First-principles data

Q: What does r²SCAN give for ordered Mg0.5Zn0.5Al2O4 (F-43m) (remark: doubtful: it includes the strain energy of another functional's geometry)?
A: The energy of mixing from ZnAl2O4 and MgAl2O4 in the Fd-3m structure is -1.500 meV/atom.